Compound, Symmetry, Case, Method, Remark, Result
B₃AsSe₆, Pa3̄, "gap: HSE06, wavelength: 589, thickness: 500", "an independent-particle absorption spectrum (r²SCAN, shifted to HSE06's gap)", -, theoretical absorption onset relative to the band gap 0.18 eV; refractive index n (λ = 589 nm) 2.34; birefringence value (Δn) at λ = 589 nm 0.000
LiNbTe2, P63/mmc, -, r2SCAN meta-GGA, -, volumetric mass density 6.42 g cm⁻³; E_hull (compound itself excluded from the hull) 21 meV atom⁻¹; cohesive energy (E_coh) 3.91 eV atom⁻¹
IrHg₄, Im3̄m, -, r2SCAN meta-GGA, -, volumetric mass density 13.40 g cm⁻³; cohesive energy (E_coh) 1.76 eV atom⁻¹; DOS(EF) 0.38 per eV per atom
Th3Sb4, I-43d, -, HSE06 hybrid DFT, -, theoretical smallest direct gap 0.60 eV; volumetric mass density 9.43 g cm⁻³; E_hull (compound itself excluded from the hull) -100 meV atom⁻¹
TlAsO₃, P3̄1m, -, "a calculation of effective masses (r²SCAN on HSE06's structure, without spin-orbit coupling)", -, smallest principal effective mass of holes 0.90 m₀; highest hole effective mass in any crystal direction 1.56 m₀; splitting between the top two valence bands at the VBM 0.96 eV; closest approach in energy of the next band to the lowest conduction band in the vicinity of the CBM 1.93 eV; smallest energy separation to the next band among states near the valence band maximum 0.71 eV
In₃AsS₃, Amm2, -, r2SCAN meta-GGA, or more, highest hole effective mass in any crystal direction 50 m₀
NaBaBr3, Cmcm, -, r2SCAN meta-GGA, -, mean atomic volume 32.2 Å³/atom
MgCuAl₂, Cmcm, "wavelength: 532, thickness: 10", "PBEsol, for the best-conducting or the mean polarisation", -, Epl of the lowest plasmon mode (best-conducting or average polarization) 14.42 eV